First-principles data

- In2Ga2P3Sb (Cm), +3% biaxial strain in the (010) plane: GGA-PBEsol d_max from In to its first coordination shell 2.760 angstrom, out-of-plane strain normal to (010) -2.097 %
- orthorhombic Ti₅In (Cmmm, no. 65), uniaxial strain ε = -0.75% along [010]: r²SCAN d_max from In to its first coordination shell 2.979 angstrom
- Co6Fe3Al2In (Immm): GGA-PBEsol d_max from In to its first coordination shell 2.874 angstrom
- Cu2CdIn2Se5 (Cm), +0.8% biaxial strain in the (001) plane: r²SCAN d_max from In to its first coordination shell 2.654 angstrom, out-of-plane strain normal to (001) -1.022 %